K3Pm3S8Zr [R-3m] | r2SCAN+rVV10 | V/N 28 Å³ per atom
MnO8P2Ti [R3] | r2SCAN+U | V/N 12 Å³ per atom
B6Mg2Rh [Pbam] | r2SCAN | V/N 9 Å³ per atom
GeRh4SnZn2 [P4/mmm] | r2SCAN | V/N 14 Å³ per atom
Pd2Cu5Au [I4/mmm] | r2SCAN | V/N 13 Å³ per atom
AmO5SiV [P-1] | r2SCAN+U | V/N 12 Å³ per atom
In2PdSc [I4/mmm] | r2SCAN | V/N 20 Å³ per atom
Br7CsNb3S [P2_1/c] | r2SCAN+rVV10 | V/N 27 Å³ per atom